Task: estimate the vdW-DF3-opt2 result for Ti4Rh4AsP3 (P-43m).
Answer: mean electron effective mass 0.61 electron masses

Task: estimate the vdW-DF3-opt2 result for the (11-20) surface of BaSc2S3 (P-3m1) (5.7 Å film) (remark: doubtful: it includes the strain energy of another functional's geometry).
Answer: surface energy 1.0 J/m²